DFT results

GGA-PBEsol run on MoCr4Zn (space group F-43m) finished: formation energy = 0.1 eV per atom
HSE run on ScNiGa₅ intermetallic (space group P4/mmm) finished: formation energy = -0.5 eV per atom
SevenNet-l3i5 (machine-learned potential) run on TaCs₂Br₄I₂ (space group I4/mmm) finished: formation energy = -1.3 eV per atom
GGA-PBEsol run on HfTi5Ge4 (space group P4/m) finished: formation energy = -0.7 eV per atom
r²SCAN run on 1T-NiTe2 (space group P-3m1) (remark: doubtful: it includes the strain energy of another functional's geometry) finished: formation energy = -0.2 eV per atom; vs measured: formation enthalpy -21 kcal/mol (298 K)
GGA-PBEsol run on Ca₄Ni₄Al intermetallic (space group C2/m) finished: formation energy = -0.2 eV per atom
mBEEF run on ordered In₀.₈Al₀.₂P₀.₈As₀.₂ (space group R3m) (remark: doubtful: it includes the strain energy of another functional's geometry) finished: formation energy = -0.4 eV per atom
vdW-DF2 run on sodium rhodium oxide (Na₃RhO₄) (space group I4/mmm) (remark: doubtful: it includes the strain energy of another functional's geometry) finished: formation energy = -1.4 eV per atom